r2SCAN meta-GGA gives InPtTa$_6$ [Pm$\bar{3}$, cubic] a colour CIELAB (L*) of 83, a colour CIELAB (a*) of -2, a colour CIELAB (b*) of 5 and a colour CIELAB (C*) of 6.